magnesium- and titanium-codoped wurtzite AlN, with 8.33% and 8.33% of cation sites occupied, respectively, (0001) film at -3% biaxial strain, one quasi-random Al40Mg4Ti4N48 cell, uniform polarization reversal through the layered hexagonal structure by HSE06 on r²SCAN+rVV10 geometries (remark: not checked against measurements) -> transition-state energy for polarization switching, relative to the initial polar state 560.5 meV per formula unit